Simulation summary

InAl2BP4 (11-20) surface (P3m1, No. 156), 5.6 Å film by PBE0@PBE -> ionisation energy 5.9 eV
In2SbAs (P-4m2), (100) surface, 15.9 Å film by GGA-PBE -> ionisation energy 4.6 eV